{"formula": "C4F6", "sg": "R-3m", "xc": "HSE06+D3", "cell parameter a [Å]": 7.751, "lattice parameter c [Å]": 8.023, "D_calc [g/cm^3]": 1.934, "⟨dNN⟩ [Å]": 1.312, "distance from carbon to the closest atom in its first coordination shell [Å]": 1.192, "distance from C to its farthest first-shell neighbor [Å]": 1.459}
{"formula": "CAsF5N2OSe2", "sg": "P21/c", "case": "in the CAsF5N2OS2 lattice", "xc": "r²SCAN+rVV10", "remark": "doubtful", "direction-averaged hole mass mh (harmonic mean) [m_0]": 4.379}
{"formula": "NiAs-type BaO", "sg": "P63/mmc", "observed": "BaO (phase not stated): electron mass = 0.59 m_e (600 K, Hall mobility)", "xc": "HSE06", "electron band mass [m_0]": 0.55}
{"formula": "stannite CZSiS", "case": "+1.6% biaxial (110) strain at constant perpendicular cell length", "xc": "r²SCAN", "median optical transition energy E_med [eV]": 5.988, "energy difference ΔE with respect to the unstrained lattice [meV per atom]": 5.330, "average in-plane stress (tensile positive) [GPa]": 3.047}
{"formula": "B7NSb6", "sg": "I-4m2", "xc": "r²SCAN", "calculated electronic band gap [eV]": 0.00}
{"formula": "CoV3", "sg": "Pm-3n", "case": "-1% biaxial strain parallel to (110)", "xc": "r²SCAN", "D_calc [g/cm^3]": 7.240, "⟨dNN⟩ [Å]": 2.362, "distance from vanadium to the closest atom in its first coordination shell [Å]": 2.285, "distance from V to its farthest first-shell neighbor [Å]": 2.834, "strain component in the direction normal to (110) [%]": 0.803}
{"formula": "HP-clinoenstatite magnesium metasilicate", "case": "+1% biaxial strain parallel to (100)", "observed": "unstrained MgSiO3 (enstatite, Pbca): band gap = 8.8 eV (300 K, normal-incidence specular reflectance)", "xc": "HSE06", "calculated smallest direct gap [eV]": 6.620, "median optical transition energy E_med [eV]": 14.69}
{"formula": "Pb2SrN2", "sg": "P-3m1", "case": "in the SrCa2N2 lattice", "xc": "HSE06", "calculated smallest direct gap [eV]": 0.711}